individual W atom on the (110) surface of V
functional: DFT-PBEsol
closest V separation at the diffusion saddle point (lowest-barrier hop): 2.25 Å
adatom z coordinate at the saddle point of the easiest hop, with the clean surface's topmost atom at z = 0: 1.67 Å
atoms-in-molecules (AIM) charge at the saddle point of the minimum-barrier hop: -0.53 e
magnitude of the adatom's Hirshfeld magnetic moment (spin only) at the easiest hop's transition state: 0.00 μ_B